Calculated properties

* monoclinic SmBiO4 (C2/c, no. 15): r2SCAN+rVV10 density 8.54 g/cm³, energy above competing phases -17 meV/atom
* YIn3S6 (I41/amd), no spin: r2SCAN+rVV10 density 4.27 g/cm³, cohesive energy 4.21 eV/atom; vs lab value: YIn3S6 (orthorhombic, Pbam): density = 4.38 g/cm³ (directly measured density)
* tetragonal In5Bi2Te (I4/mcm, no. 140): r2SCAN+rVV10 density 8.16 g/cm³, energy above competing phases 79 meV/atom, cohesive energy 2.64 eV/atom, states at Fermi level 0.48 per eV per atom
* tetragonal Zr4TiN5 (I4/m, no. 87): DFT-r2SCAN density 6.91 g/cm³, energy above competing phases 49 meV/atom, cohesive energy 7.04 eV/atom, states at Fermi level 0.37 per eV per atom
* monoclinic SrLaZnRuO6 (Pc, no. 7): DFT-r2SCAN density 6.56 g/cm³, energy above competing phases -12 meV/atom, cohesive energy 5.44 eV/atom
* Pb27Sn8MoTe36 (Pmm2): r2SCAN+rVV10 density 7.75 g/cm³, energy above competing phases 34 meV/atom, cohesive energy 3.29 eV/atom, states at Fermi level 0.09 per eV per atom
* monoclinic ErAgW2O8 (C2/m, no. 12): DFT-r2SCAN density 8.53 g/cm³, energy above competing phases -33 meV/atom
* RbPaO3 (Pm-3m): DFT-r2SCAN density 7.19 g/cm³, energy above competing phases -161 meV/atom, cohesive energy 6.49 eV/atom
* monoclinic Ba5Sb2O2 (Cc, no. 9): DFT-r2SCAN density 5.02 g/cm³, energy above competing phases 26 meV/atom, cohesive energy 4.31 eV/atom
* Ti2GaO (P63/mmc): DFT-PBEsol density 6.02 g/cm³, energy above competing phases 90 meV/atom, states at Fermi level 0.70 per eV per atom
* cubic RhSbSe (P2_13, no. 198): DFT-r2SCAN density 8.36 g/cm³, energy above competing phases -126 meV/atom, cohesive energy 4.14 eV/atom; vs lab value: density = 8.56 g/cm³ (pyrite type, 298 K, ordered, X-ray density)
* monoclinic Mg2IrGe2 (C2/m, no. 12): DFT-r2SCAN density 7.16 g/cm³, energy above competing phases 27 meV/atom, cohesive energy 4.06 eV/atom, states at Fermi level 0.28 per eV per atom